Simulation summary

With r2SCAN+rVV10, we obtain for C16H12Cl4CuN2O5 (space group P-1) an energy above hull of 263 meV/atom, a cohesive energy of 4.94 eV/atom and a density of 1.92 g/cm³.

With r2SCAN+U, we obtain for Tl3Mg2CoF9 (space group P-3m1) a formation energy of -2.79 eV per atom.

Calculations on Nb5Sb (space group Cmmm) with r2SCAN meta-GGA yield a resistivity times mean free path along worst axis of 18.2 ×10⁻¹⁶ Ω m².

With r2SCAN shifted to the HSE06 gap, we obtain for Cs3Ca2PuO6 (space group C2/m) an onset of direct absorption at 1 per μm of 3.82 eV, a calculated onset above band gap of 1.00 eV, an onset of direct absorption at 10 per μm of 4.71 eV, a direct absorption at 589 nm of 0.00 per μm and an efficiency of an ideal solar cell 0.5 μm thick by direct absorption of 1.5 %.

Calculations on CaIrGaAl (space group C2/m) with r2SCAN meta-GGA yield a states at the Fermi level of 0.47 per eV per atom.

Calculations on MgIn8Sn2 (space group P4/mmm) with r2SCAN meta-GGA yield a formation energy of 0.06 eV per atom.

Calculations on YRuIn (space group P-62m) with r2SCAN meta-GGA (remark: metallic, and in good metals electrons carry most of the heat) yield a bulk over shear modulus of 4.29, a longitudinal sound speed of 4.20 km/s, a transverse sound speed of 1.77 km/s, a mean sound speed of 2.00 km/s, a Debye temperature of 216 K and a minimum lattice thermal conductivity of 0.56 W/(m K).

Calculations on GdWN3 (space group P21/m) with r2SCAN meta-GGA yield a mean electron effective mass of 1.10 electron masses.